Formula  System  Functional  Remark  ¹⁷O quadrupolar coupling constant C_Q [MHz]
a-InGaZnO4 obtained at a quenching rate of 270 K ps⁻¹  O atom (bonded to 3 In and 1 Zn; 3.05 Å from the defect) at an O vacancy holding one H (charge +1; as H on metal; the missing O was bonded to 2 In and 2 Zn; nearest metals Zn at 1.7 Å, Zn at 2.0 Å, In at 2.1 Å, In at 3.0 Å and In at 3.5 Å)  HSE06 on r2SCAN geometries  such values missed their lab check; a learned potential made the glass  -2.82